With DFT (LDA), we obtain for PbScAlSnO6 in R3 (remark: doubtful: it includes the strain energy of another functional's geometry) a mixing enthalpy with respect to R3 PbAl2SnO6 and R3 PbSc2SnO6 of -10.68 meV atom⁻¹.